First-principles data

Within r²SCAN, HfO$_2$ (P2$_1$/c) (baddeleyite cell with a < b < c and β = 100°, uniaxially strained normal to the (001) plane at fixed in-plane lattice parameters) is found to have a distance between the Hf-O neighbours that the load stretches most (at 0% tensile strain) of 2.239 Å, a distance between the Hf-O neighbours that the load stretches most (at 1.2% tensile strain) of 2.262 Å, a distance between the Hf-O neighbours that the load stretches most (at 3% tensile strain) of 2.302 Å, a distance between the Hf-O neighbours that the load stretches most (at 4.5% tensile strain) of 2.347 Å, a distance between the Hf-O neighbours that the load stretches most (at 6% tensile strain) of 2.398 Å and a distance between the Hf-O neighbours that the load stretches most (at 6.8% tensile strain) of 2.450 Å.